We ran HSE06 on r²SCAN+rVV10 geometries on a BP/WSSe heterobilayer (BP above, WSSe ordered Se–W–S bottom to top) in the AbA Ba stacking (sites lettered from the bottom, anions in capitals, strained to a common lattice) (remark: not checked against measurements) and found that its E_VBM(K) − E_vac (top side) is -5.497 eV, its layer 1 contribution to the VBM (layers counted from the bottom) is 1 %, its layer 2 contribution to the VBM (layers counted from the bottom) is 99 %, its energy of the conduction band bottom at K with the top-side vacuum level set to zero is -4.100 eV, its share of the CBM partial charge density in layer 1 from the bottom is 5 % and its share of the CBM partial charge density in layer 2 from the bottom is 95 %.
We ran HSE06 on r²SCAN geometries on Y on Ga's site at the threading edge (a-type) dislocation in GaN [P63mc] (Burgers vector 1/3⟨11-20⟩, line along [0001], glide plane (1-100), core structure: 8 ring, one defect per 10.4 Å of line) (remark: the same calculation in r2SCAN missed its lab check in Si; the clean core has a lower form, which was corrected for; the core shifts or is rebuilt, so it depends on the defects' spacing) and found that its defect–dislocation binding energy for q = 0, positive for attraction is 3.05 eV.
When an O atom (bonded to 3 In and 1 Ga; 3.48 Å from the defect) at an O vacancy holding one H (charge -1; as H on metal; the missing O was bonded to 1 In, 2 Ga and 1 Zn; nearest metals Zn at 2.1 Å, In at 2.2 Å, Ga at 2.2 Å, Ga at 2.8 Å and Zn at 3.1 Å) in non-crystalline In–Ga–Zn oxide with [In]:[Ga]:[Zn] = 1:4:1 is calculated with r2SCAN meta-GGA (remark: not checked against measurements; a learned potential made the glass; it may ionize in a larger cell; metals trap two of the electrons, and in HSE06 such forms are almost never as stable as charge +1; without the cell's charged background, about 0.2 eV higher per unit of positive charge; with the core hole its sign may differ), the initial-state ΔBE(O 1s) vs. the O mean in the defect-free film is -0.39 eV and the initial-state O 1s core-level shift (CLS) from the same atom's binding energy in the pristine structure is -0.37 eV.
We ran r²SCAN on HSE06 geometries on F on the O site paired with C on the O site (F_O–C_O) in ordered Hf0.5Zr0.5O2 [Pc] (polar orthorhombic phase, Hf and Zr in alternate (001) planes, charge 0, spin 1/2, on the O site with 1 Hf and 2 Zr at a mean 2.11 Å and the O site with 2 Hf and 2 Zr at a mean 2.19 Å, about C1 symmetry, nucleus: C with 2 Hf at 2.15 to 2.26 Å and 2 Zr at 2.20 to 2.22 Å, part of the defect and with the most spin) (remark: this charge is never the stable one; in a test radical the isotropic part was over 25% off the all-electron value) and found that its isotropic HFCC for ¹³C is 79.6 MHz and its anisotropic ¹³C HFC A_aniso (A∥ = A_iso + 2A_aniso) is 59.4 MHz.
When the gas-phase silylation Cu(dmap)2 + SiH2Cl2 → Cu(SiHCl2)(dmap) + Hdmap (Hdmap: 1-dimethylamino-2-propanol, dmap: 1-dimethylamino-2-propoxide) is calculated with PW6B95-D3(BJ)//ωB97X-D3(BJ) (remark: not checked against measurements), the doublet-path TS enthalpy at 298 K, elementary step 2 of 2, from separated reactants is 38.0 kJ mol⁻¹.
When an O atom (neighbours Zn at 1.87 Å (which has 4 O), Zn at 1.91 Å (4 O), Zn at 2.01 Å (4 O), Zn at 2.02 Å (4 O)) in amorphous gallium-zinc oxide (1:5 Ga:Zn) (defect-free, quenched sample 6, 1 eV broadening, energy scale calibrated to ZnO's measured peak) is calculated with LAK with a full core hole on r²SCAN geometries (remark: such values missed their lab check; a learned potential made the glass), the O K-edge onset energy (σ = 0.25 Mb) is 532.03 eV, the absorption-weighted mean photon energy ⟨E⟩ at the O K edge from 528 to 548 eV is 538.68 eV, the energy position of peak 1 of 2 in the O K-edge X-ray absorption near-edge structure is 536.9 eV and the O K-edge absorption peak energy (2nd of 2 peaks) is 541.2 eV.
When a primary knock-on boron atom in BN [F-43m] (bonded to 4 N, 184-atom cell at 0 K, kicked about 3° off [-1-1-1], 68° from pointing at a bonded neighbour, on a line that passes 0.2 Å from the N atom 4.7 Å ahead) is calculated with r²SCAN molecular dynamics, the maximum PKA displacement at a recoil energy of 24.8 eV is 3.44 Å, the maximum PKA displacement at a recoil energy of 29.7 eV is 3.58 Å, the maximum PKA displacement at a recoil energy of 35.7 eV is 3.70 Å, the maximum PKA displacement at a recoil energy of 42.8 eV is 3.79 Å, the maximum PKA displacement at a recoil energy of 51.4 eV is 3.87 Å and the maximum PKA displacement at a recoil energy of 56.3 eV is 3.91 Å.
We ran r2SCAN meta-GGA on an In atom (neighbours O at 2.07, 2.11, 2.21 and 2.24 Å; H at 1.75 Å; nearest metal Zn at 3.25 Å; 1.75 Å from the defect) at an O vacancy holding two H (charge 0; as two H on metals; the missing O was bonded to 4 In; nearest metals In at 2.1 Å, In at 2.3 Å, In at 2.4 Å, In at 2.8 Å and Zn at 3.7 Å) in amorphous In-Zn oxide (In:Zn = 2:1) (remark: such values missed their lab check, which had only other elements; a learned potential made the glass) and found that its C_Q (e²qQ/h) of ¹¹⁵In is -216 MHz and its electric-field-gradient (EFG) asymmetry η is 0.77.
When CCCC adsorbed on Sc/Si-terminated ScSi(010) (axes c < a < b) is calculated with rev-vdW-DF2, the net QTAIM charge on the adsorbate is -1.63 e, the change in work function due to adsorption of one adsorbate per 1.16 nm² is 0.90 eV and the top harmonic vibrational frequency of the adsorbed species is 1882 cm^-1.
We ran r²SCAN+rVV10//rev-vdW-DF2 on the reaction (CH3)2NNH2* → N(CH3)2* + NH2* on Mo(110) precovered with 10.7 NH per nm² (1.12 nm² cell) (remark: the same calculation in rev-vdW-DF2 missed its lab check on clean surfaces' barriers; further bonds break past the saddle) and found that its activation energy from the adsorbed reactant is 0.74 eV.
When a H interstitial paired with Al on the Si site (H_i–Al_Si) in beta-Si3N4 (net spin 0 μB at charge 0 and 1 μB at charge -1, in a metastable form at charge 0) is calculated with r2SCAN meta-GGA (remark: one charge is never the lowest (negative U)), the configuration-coordinate difference ΔQ between the q = 0 and q = -1 equilibrium geometries is 1.90 amu^½ Å and the maximum atomic displacement between charge states 0 and -1 is 1.09 Å.
When the reaction SiH2F-SiH3 + OH⁻ (Si-Si cleavage, aqueous, Si cluster model) (3 further explicit waters, etchant at 1 mol/L, associative path) is calculated with PBE0-D3(BJ)/SMD//B3LYP-D4 (remark: this method missed its lab check; the change with temperature is unreliable; rough, as its top isn't a saddle), the log10 of the Eyring rate constant per bond (s⁻¹) at 80 °C and 1 M etchant is 6.7.